DFT results

Crystal  Symmetry  System  Theory  Quadrupole coupling eQVzz/h of ⁶⁹Ga [MHz]  Net spin on the atom (in its Voronoi cell) [electrons]
wurtzite GaN  P63mc  Ca on Ga's site next to P on N's site, charge 0, spin 1/2, about C3v symmetry, nucleus: Ga with 4 N at 1.94 to 1.95 Å, 4.48 Å from the atom with the most spin, mean of 6 alike  DD-PBE0 on HSE06 geometries  3.36  0.002
beta-Ga2O3  C2/m  Be on Ga's site next to In on Ga's site, charge 0, spin 1/2, on the Ga site with 4 O at a mean 1.84 Å and the Ga site with 6 O at a mean 2.00 Å, about C1 symmetry, nucleus: Ga with 4 O at 1.83 to 1.87 Å, 3.15 Å from the atom with the most spin  r²SCAN on HSE06 geometries  20.6  -0.001